Simulation summary

gaseous Pt(CO)2(PF3), name: dicarbonyl(trifluorophosphine)platinum
functional: ωB97M-V//ωB97X-D3(BJ)
proportion of F 2p character in the vertically ionised molecular orbital: 5 %
ionized-orbital character not attributable to occupied free-atom shells (vertical ionization): 5 %
r_rms (ionized orbital, vertical ionization): 1.9 Å

gaseous PF4, name: phosphorus tetrafluoride
functional: ωB97M-V//ωB97X-D3(BJ)
proportion of F 2p character in the vertically ionised molecular orbital: 37 %
proportion of P 3s character in the vertically ionised molecular orbital: 31 %
proportion of P 3p character in the vertically ionised molecular orbital: 26 %
ionized-orbital character not attributable to occupied free-atom shells (vertical ionization): 5 %
r_rms (ionized orbital, vertical ionization): 1.4 Å

gaseous Ti(CF3)Cl3, name: trichloro(trifluoromethyl)titanium
functional: ωB97M-V//ωB97X-D3(BJ)
proportion of F 2p character in the vertically ionised molecular orbital: 38 %
proportion of Ti 3d character in the vertically ionised molecular orbital: 24 %
proportion of C 2p character in the vertically ionised molecular orbital: 20 %
proportion of C 2s character in the vertically ionised molecular orbital: 9 %
ionized-orbital character not attributable to occupied free-atom shells (vertical ionization): 5 %
r_rms (ionized orbital, vertical ionization): 1.5 Å

gaseous LuF3, name: lutetium trifluoride
functional: ωB97M-V//ωB97X-D3(BJ)
proportion of F 2p character in the vertically ionised molecular orbital: 92 %
proportion of Lu 4f character in the vertically ionised molecular orbital: 7 %
r_rms (ionized orbital, vertical ionization): 2.0 Å

gaseous Si(CF3)4, name: tetrakis(trifluoromethyl)silane
functional: ωB97M-V//ωB97X-D3(BJ)
proportion of F 2p character in the vertically ionised molecular orbital: 50 %
proportion of Si 3p character in the vertically ionised molecular orbital: 20 %
proportion of C 2p character in the vertically ionised molecular orbital: 18 %
proportion of C 2s character in the vertically ionised molecular orbital: 8 %
ionized-orbital character not attributable to occupied free-atom shells (vertical ionization): 5 %
r_rms (ionized orbital, vertical ionization): 2.2 Å

gaseous ZrF4(CO), name: carbonyltetrafluorozirconium
functional: ωB97M-V//ωB97X-D3(BJ)
proportion of F 2p character in the vertically ionised molecular orbital: 70 %
proportion of C 2s character in the vertically ionised molecular orbital: 17 %
proportion of C 2p character in the vertically ionised molecular orbital: 8 %
r_rms (ionized orbital, vertical ionization): 2.0 Å

gaseous TeF6, name: tellurium hexafluoride
functional: ωB97M-V//ωB97X-D3(BJ)
proportion of F 2p character in the vertically ionised molecular orbital: 100 %
r_rms (ionized orbital, vertical ionization): 1.9 Å

gaseous Zn(CF3)2, name: bis(trifluoromethyl)zinc
functional: ωB97M-V//ωB97X-D3(BJ)
proportion of F 2p character in the vertically ionised molecular orbital: 43 %
proportion of C 2p character in the vertically ionised molecular orbital: 29 %
proportion of C 2s character in the vertically ionised molecular orbital: 20 %
ionized-orbital character not attributable to occupied free-atom shells (vertical ionization): 8 %
r_rms (ionized orbital, vertical ionization): 2.3 Å